Computed values

## Sr-doped polar orthorhombic Hf$_{0.5}$Zr$_{0.5}$O$_2$ (Pca2₁) with Sr on 6.25% of cation sites and charge-compensating vacancies on 3.12% of O sites, stress-free, one quasi-random Hf15Zr15Sr2O62 cell, uniform polarization reversal with the polar and spacer layers swapping roles
r2SCAN results
remark: not checked against measurements
switching barrier: 54.1 meV per formula unit
energy of the reversed state relative to the start, with the dopants left in place: 50.1 meV per formula unit
spontaneous polarization (half the charge switched along c): 40.7 μC/cm²

## gaseous SiH(NH2), name: amidohydridosilicon
ωB97X-D3(BJ) results
Hirshfeld charge on the Si atom: 0.16 e
Hirshfeld charge on the lone H on the central Si: -0.11 e
Hirshfeld charge on the amido ligand: -0.05 e

## gas-phase dissociation SiF4(py)⁻ → SiF3(py)⁻ (as loosely held pieces) + F, py: pyridine
ωB97M-V//ωB97X-D3(BJ) results
remark: not checked against measurements
dissociation energy at 0 K: 5.44 eV

## amorphous phase of In-Ga-Zn-O with 2:1:1 cation stoichiometry, O atom (bonded to 4 In; 3.54 Å from the defect) at an O vacancy holding one H (charge -1; as H on metal; the missing O was bonded to 1 In and 2 Ga; nearest metals Ga at 1.8 Å, In at 2.1 Å, Ga at 2.7 Å, In at 3.2 Å and Zn at 3.3 Å)
HSE06 on r²SCAN geometries results
remark: such values missed their lab check; a learned potential made the glass; it may ionize in a larger cell; metals trap two of the electrons, and in HSE06 such forms are almost never as stable as charge +1; includes a lasting rearrangement of the glass
quadrupole coupling C_Q of ¹⁷O: -2.61 MHz

## aqueous-phase In–O bond scission in the In$_2$O$_3$ cluster model In(OH)$_2$(H$_2$O)-OIn(OH)$_2$(H$_2$O) by CH3COOH, 3 further explicit waters, etchant at 1 mol/L, a path on which the metal first binds the new group
ωB97M-V/SMD//B3LYP-D4 results
remark: this method missed its lab check; includes the metal's uptake of water; the metal may hold too few waters; forms with a further bridge, which can be much lower, were left out
electronic energy of the reactant complex relative to the separated reactants: -128.3 kJ/mol
electronic energy of the first transition state relative to the separated reactants (In-O forms): -120.3 kJ/mol
electronic energy of the intermediate relative to the separated reactants (with the bond whole and a new group other than water on the metal): -147.4 kJ/mol
electronic energy of the second transition state relative to the separated reactants (In-O forms and In-O breaks): -110.2 kJ/mol
electronic energy of the product complex relative to the separated reactants: -128.8 kJ/mol

## In-Zn-O in the amorphous phase (In:Zn at. ratio 5:1), O atom (bonded to 2 In and 1 Zn; to 3 In and 1 Zn without the defect; 3.12 Å from the defect) at an O vacancy holding one H (charge +1; as H on metal; the missing O was bonded to 1 In and 2 Zn; nearest metals In at 1.8 Å, Zn at 2.1 Å, Zn at 2.7 Å, In at 3.6 Å and In at 3.6 Å)
LAK on r²SCAN geometries results
remark: such values missed their lab check; a learned potential made the glass
quadrupole coupling C_Q of ¹⁷O: 4.04 MHz

## O in place of N at the 180° domain wall on (21-30) in wurtzite GaN, an IDB* with a kink every 2½ cells, whose step moves those kinks, charge +1, one defect per 87 Å² of wall
PBEsol on r²SCAN+rVV10 geometries results
remark: not checked against measurements
barrier for the same area of wall without the defect: 1.095 eV

## Al interstitial in a-ZrSiO$_4$, charge +3, Fermi level at mid-gap, mean over cells' lowest sites
HSE06 on r²SCAN geometries results
remark: not checked against measurements; a learned potential made the glass
solution energy (against a free Al atom): -8.00 eV

## CH$_2$C* → CHC* + H* on Ru(10-15)
rev-vdW-DF2 results
remark: this method missed its lab check
activation barrier from the adsorbed reactant: 0.26 eV

## amorphous InGaZnO$_4$ quenched at 3 K/ps, In atom (bonded to 4 O; to 5 O without the defect; 2.56 Å from the defect) at an O vacancy (charge 0; the missing O was bonded to 1 In, 1 Ga and 2 Zn; nearest metals Ga at 1.7 Å, Zn at 1.7 Å, In at 2.6 Å, Zn at 2.8 Å and Ga at 3.7 Å)
r2SCAN results
remark: not checked against measurements; a learned potential made the glass; with the core hole its sign may differ
initial-state In 1s binding-energy shift (relative to its element's mean in the defect-free film): -0.13 eV
initial-state In 1s binding-energy shift (relative to the same atom without the defect): -0.27 eV

## Zn adatom on Co(0001)
rev-vdW-DF2 results
zero-point energy change on adsorption: 0.02 eV
net Bader charge on the adsorbate: 0.17 e
work function change on adsorption (one adsorbate per 0.85 nm²): -0.50 eV
highest harmonic wavenumber of the adsorbate: 157 cm-1

## Al(C$_2$H$_5$)Cl(a) → AlCl(a) + C$_2$H$_5$(a) at the Al-terminated Al$_3$Ta(110) surface
harmonic transition-state theory on r²SCAN+rVV10//rev-vdW-DF2 results
remark: the same calculation in rev-vdW-DF2 missed its lab check on barriers; no saddle, and the path may rise further
log10 of the forward rate constant in s⁻¹ (200 °C): 5.1
log10 of the forward rate constant in s⁻¹ (300 °C): 6.6
log10 of the forward rate constant in s⁻¹ (400 °C): 7.6
log10 of the backward rate constant in s⁻¹ (300 °C, per site at unit coverages): 13.1

## interstitial H in the subsurface of Al/Ir-terminated IrAl(110), the most weakly bound atom of an adsorbed layer of 9.8 H atoms/nm² (5 per cell), with the others left on the surface, most stable site 2.15 to 4.3 Å deep
BEEF-vdW on rescaled rev-vdW-DF2 geometries results
remark: the same calculation in rev-vdW-DF2 missed its lab check on pure metals
energy relative to H on the surface: 1.76 eV

## amorphous phase of In-Ga-Zn-O with 10:1:1 cation stoichiometry, O atom (bonded to 3 In and 1 Ga; 2.35 Å from the defect) at an O vacancy (charge 0; the missing O was bonded to 2 In and 1 Ga; nearest metals In at 1.7 Å, In at 1.8 Å, Ga at 2.2 Å, In at 3.6 Å and Zn at 3.8 Å)
r2SCAN results
remark: not checked against measurements; a learned potential made the glass; it may ionize in a larger cell; with the core hole its sign may differ
initial-state O 1s binding-energy shift (relative to its element's mean in the defect-free film): 0.19 eV
initial-state O 1s binding-energy shift (relative to the same atom without the defect): 0.46 eV

## B4 ZnO, Sn$_{Zn}$ center, charge +1, spin 1/2, about C3v symmetry, nucleus: O with 4 Zn at 1.95 to 1.97 Å, 4.99 Å from the atom with the most spin, mean of 3 alike
r²SCAN on HSE06 geometries results
remark: probably depends on the cell's size
quadrupole coupling eQVzz/h of ¹⁷O: -0.19 MHz
net spin on the atom (in its Voronoi cell): 0.007 electrons

## gas-phase reaction Mo(cyclo[CH2CHCHCHCHCHCH])(CO)2 + B(OH)(OSiH3)2 → MoH(cyclo[CH2CHCHCHCHCHCH])(OB(OSiH3)2)(CO)2, second reactant: a molecular model of boron's hydroxyl; surface modeled: silica
r²SCAN-D4//ωB97X-D3(BJ) results
remark: not checked against measurements
reaction enthalpy at 298 K: -81.3 kJ/mol

## low quartz (SiO$_2$), Mg$_{Si}$-B$_{Si}$ associate, charge 0, C1 symmetry, atom: the defect's O, with 1 O and 1 Si as neighbours
r2SCAN results
bond angle O-O-Si: 105 degrees

## (110) bcc W/(111) fcc Cu junction incorporating 7 interfacial N atoms per nm² of contact area, listed from the bottom up, matched at 14:18 surface cells, strained by up to 1.3%, each crystal's close-packed rows turned from the last one's by 6°
PBEsol with spin–orbit coupling + Landauer transport results
remark: the same calculation in r2SCAN missed its lab check on sharp joins of pure metals; an idealized interface; a lower structure may exist
specific resistance: 1.80 fΩ m²
mean electron reflection probability (incident from the lower W): 54.2 %
mean electron reflection probability (incident from the upper Cu): 69.2 %
Landauer conductance per area: 0.3435 ×10¹⁵ S/m²

## the reaction Rh(acac)* + H* → Rh* + Hacac* on Al/Rh-terminated RhAl(110), Hacac: acetylacetone (enol), acac: acetylacetonate
optB88-vdW//rev-vdW-DF2 results
remark: this method puts whole depositions too far uphill
reaction energy (each species adsorbed separately): 0.89 eV

## clean W(110), reaction Mo(CO)6 → Mo(CO)6* (between the inhibitors) at a full inhibitor layer of isopropanol (bound by iPrOH → C3H7O* + ½ H2; 4.0 per nm²), 1.48 nm² cell, gas at 10 Pa
transition-state theory on rev-vdW-DF2//r²SCAN+rVV10 results
remark: not checked against measurements; from a constrained structure, not a true saddle; the inhibitors move aside, over an unknown barrier; the top may be a constrained point on the way into the layer; with estimated vibrations
Arrhenius activation energy of the reaction from the adsorbed state (250 °C): 1.37 eV
log10 of the rate constant of the reaction from the adsorbed state in s⁻¹ (250 °C): -2.8
log10 of the reverse rate constant in s⁻¹ (250 °C): -20.2
log10 of the reaction probability per collision (250 °C): -17.1

## Ru(CH3CH(CH2)CH3)Cl(CO)3 adsorbed on Al-terminated RuAl(100)
rev-vdW-DF2 results
Ru-Cl bond length within the adsorbate: 2.62 Å

## LuOs2Si2 (space group I4/mmm), (100) top surface, current in that plane and perpendicular to [010], single crystal with fully diffuse surfaces
r²SCAN + a Boltzmann size-effect model results
remark: not checked against measurements; its bulk resistivity comes from a calculation that missed its lab check
square-wire resistivity at 295 K (5 nm wide): 32.8 μΩ cm
square-wire resistivity at 295 K (10 nm wide): 24.7 μΩ cm
square-wire resistivity at 295 K (20 nm wide): 20.8 μΩ cm

## monoclinic β polymorph of Ga$_2$O$_3$ (C2/m) with O-site H doping (site fraction 2.78%, dopant density 1.6×10²¹/cm³), periodic array of neutral dopants, site beside 3 Ga (1 of them tetrahedral), at the undoped r2SCAN lattice, site symmetry m, no spin-orbit coupling
LAK on r²SCAN geometries results
remark: the same calculation in HSE06 missed its lab check; another form is close in energy, and other methods may prefer it
calculated change in the band gap on doping (between the host-like band edges): 0.216 eV

## otherwise H-covered 4H-SiC(11-20), reaction SiH2(g) → SiH2* (addition to dangling bonds; one Si atom bonds to the bare site) at a bare Si atom, a neighbouring C bears H, 1.07 nm² cell
r²SCAN+rVV10 results
remark: a structure isn't fully relaxed
zero-point correction to the reaction energy (from the separated reactants to the product): 0.12 eV